At the HSE06 level, an O vacancy near the interface of SiO2 on the polar faces of GaN (1.4 Å into the amorphous SiO2 from interface 2, the N face, (000-1), of GaN against SiO2, at a site bonded to 2 Si) (remark: one site in one model; includes a wider rearrangement of the stack; not converged with the cell's size; this method missed its lab check) shows a Fermi level position above the GaN VBM where the stable charge state changes between +2 and 0 of 2.50 eV, a depth of the (+2/0) level below the GaN conduction band minimum of 0.71 eV, a thermodynamic charge-state transition energy (+2/0) measured from the valence band top of amorphous SiO2 of 3.54 eV and an E_CBM(a-SiO2) − ε(+2/0) of 3.93 eV.
At the HISS level, near-interfacial nitrogen vacancy in the Al2O3/GaN(0001) system (6.1 Å inside GaN from its N-polar (000-1) interface with Al2O3 (interface 2), bonded to 4 Ga) (remark: one site in one model; a metastable level in HSE06; the same calculation in HSE06 missed its lab check) shows a Fermi level position above the GaN VBM where the stable charge state changes between +2 and +1 of 1.10 eV.
According to r2SCAN, an N vacancy with added F near the interface of pseudomorphic Al0.25Ga0.75N on GaN(0001) (in the GaN, 1.6 Å away from interface 1 with Al0.25Ga0.75N, gallium face (0001)) (remark: one site in one model; the same calculation in HSE06 missed its lab check) has a Fermi level position above the GaN VBM where the stable charge state changes between +2 and 0 of 2.09 eV.
At the TASK level, H_i near the Si3N4/GaN interface, both polar faces of GaN (0.0 Å into the amorphous Si3N4 from interface 2, the N face, (000-1), of GaN against Si3N4, bonded to 1 N at charge +1, bonded to 1 N at charge -1) (remark: one site in one model; the defect moves or rebonds away from this site; the H stays a proton, with its electrons on the stack's own atoms; the same calculation in HSE06 missed its lab check) shows a Fermi level position above the GaN VBM where the stable charge state changes between +1 and -1 of 1.70 eV.